| Compound | Space group | Method | Incompressibility [GPa] |
|---|---|---|---|
| MgCd₂Bi₂ | P3̄m1 | WC | 45 |
| Cd₃HgZn₂Te₆ | P3m1 | Stillinger-Weber (force field) | 47 |
| BaPt₃ | R3̄m | MACE-MPA-0 (machine-learned potential) | 80 |
| TiTaMo₄ | Cmmm | PET-MAD-S 1.6 (machine-learned potential) | 178 |
| In₅AlN₅As | P3m1 | DFT-PBEsol | 116 |
| Sc2TiZnN | P4/mmm | PET-OMat-S (machine-learned potential) | 118 |
| NbW3S8 | R-3m | GFN1-xTB (tight binding) | 53 |
| TaNb₃Pt | Cm | PET-OMat-S (machine-learned potential) | 192 |
| Hf₃MoN₄ | I4/mmm | DFT-PBEsol | 296 |
| Y₃HfAl₈ | P3m1 | MACE-MPA-0 (machine-learned potential) | 90 |
| Hf₃CN₂ | P6̄2m | PET-OMAD-S (machine-learned potential) | 234 |
| BaSr₂ZnSi₂O₈ | P3̄m1 | CAM-B3LYP | 113 |